Simulation summary

InGaZnO4 (P2/m), O–O complex (O_i–O_i), Ga and Zn ordered in rows, charge -2, on the O site with 2 Ga at 1.89 to 1.90 Å and 2 Zn at 1.99 to 2.34 Å, atom: O with 1 O at 1.50 Å, 1 Ga at 1.91 Å and 2 Zn at 2.08 to 2.23 Å, part of the defect | r2SCAN meta-GGA | ground-state Bader charge of O: -0.73 e
silanol-terminated SiO2 (α-cristobalite, (101) face) with 4.9 single ≡Si–OH sites per nm², C atom (in C6H16HfN2; bonded to 3 H and C; one of 2 alike) of the adsorbed product of the step O-Hf(NEtMe)3* + H → O-Hf(NEtMe)2* + HNEtMe (earlier: Hf(NEtMe)4 binds at O-H and loses NEtMe as HNEtMe), coverage = 0.61/nm2 | r²SCAN ΔSCF on r²SCAN+rVV10 geometries (remark: not checked against measurements; the product may have lower forms) | C 1s photoelectron peak shift on the binding-energy scale, taking C bonded to 3 H and one C in vapor-phase TEMAH as zero: -0.03 eV | initial-state part of the C 1s shift (relative to C bonded to 3 H and C in gaseous Hf(NEtMe)4): 0.45 eV | final-state (screening) part of the C 1s shift (relative to C bonded to 3 H and C in gaseous Hf(NEtMe)4): -0.48 eV